{"compound": "VHf4TaC6", "space_group": "P1, No. 1", "method": "r2SCAN+SOC", "N(E) within ~0.4 eV of E_F [states/eV per atom]": 0.305}
{"compound": "Mg2Pt4Pd2B", "system": "slab model of the (101) surface, approximately 9 Å thick, {111} in cubic notation, with mercury replacing the outermost magnesium", "method": "BEEF-vdW", "vacuum work function [eV]": 5.29}
{"compound": "Ta2GaC MAX phase", "space_group": "P6_3/mmc, No. 194", "system": "Ag_Ta defect, 1 out of 16", "method": "r2SCAN meta-GGA", "lattice parameter a [angstrom]": 3.107, "c-axis lattice parameter [angstrom]": 13.66, "average of the 3 shortest interatomic distances from the doping site [angstrom]": 2.551, "per-atom volume change ΔV/V_0 [%]": 0.800}
{"compound": "selenium monosulfide", "space_group": "P2_12_12_1, No. 19", "system": "Sb_Se defect (site 2 of 2), 1 out of 16", "method": "DFT-LDA", "remark": "doubtful: it includes the strain energy of another functional's geometry", "substitution energy [eV]": 0.32}
{"compound": "Sn2CN2O", "space_group": "Pccn, No. 56", "system": "P_O defect, 1 out of 8", "method": "r2SCAN meta-GGA", "substitution energy [eV]": 5.18}
{"compound": "Pd7Cu2", "space_group": "P-31m, No. 162", "method": "HSE06 hybrid DFT", "bulk elastic modulus [GPa]": 165}
{"compound": "Ag4SnSb(110)", "space_group": "P4/mmm, No. 123", "system": "d_slab = 10.5 Å", "method": "r2SCAN meta-GGA", "mean nearest-neighbour distance [angstrom]": 2.846, "separation of the film's two opposite outermost atomic planes [angstrom]": 8.232, "shortest interatomic distance d_min [angstrom]": 2.833}
{"compound": "Hf2Bi", "space_group": "I4/mmm", "method": "DFT (PBEsol)", "V/N [Å^3/atom]": 22.7}